Calculated properties

Formula	Symmetry	Method	Remark	Poisson's ratio (Voigt–Reuss–Hill average)	Longitudinal wave speed cL in a polycrystal [km/s]	Transverse elastic wave velocity in the polycrystal [km/s]	Debye temperature ΘD from the average sound velocity [K]	experiment
Ir7W	Fm-3m, cubic	HSEsol	-	0.224	5.908	3.523	482.9	-
SnHg7	Fm-3m, cubic	GAM	-	0.346	1.207	0.585	60.70	-
Ag3Cu	Pm-3m, cubic	WC	-	0.359	4.222	1.978	265.4	-
TiTe2	Fd-3m, cubic	DFT-PBEsol	-	0.321	3.241	1.665	186.9	-
Sc3SiC	Pm-3m, cubic	DFT-HSE06	-	0.172	8.556	5.386	684.5	-
NbAlPb2O6	Fm-3m, cubic	MACE-MPA-0 (machine-learned potential)	-	0.293	5.611	3.034	433.6	-
rock-salt HfC	Fm-3m	DFT-r2SCAN	-	0.191	6.374	3.940	558.4	Poisson's ratio = 0.18 (298 K), Debye temperature = 461 K (NaCl type, 298 K, diffraction, X-ray Debye-Waller factors)
CdCu4Ca	F-43m, cubic	DFT-PBEsol	-	0.324	4.480	2.289	309.2	-
Sr2PtAl	Amm2	DFT-PBEsol	-	0.321	3.184	1.635	177.7	-
Sc3MgO	Pm-3m, cubic	DFT-HSE06	-	0.193	7.544	4.656	584.2	-
HfCd2O4	C2/m, monoclinic	DFT-PBEsol	doubtful: two programs disagree under PBEsol	0.314	3.943	2.054	287.8	-
HfLi3NaS4	P-43m, cubic	vdW-DF3-opt1	-	0.355	3.567	1.692	197.2	-
InHf3	Pm-3n, cubic	DFT-r2SCAN	-	0.266	3.963	2.237	266.1	-
AlAu2Cd	Cm, monoclinic	DFT-PBEsol	-	0.412	3.335	1.291	168.1	-
ZrBe	Cmcm, orthorhombic	DFT-PBEsol	-	0.330	5.508	2.775	371.0	-
InGa2Zn	Pmmm	DFT-PBEsol	-	0.404	3.228	1.296	163.7	-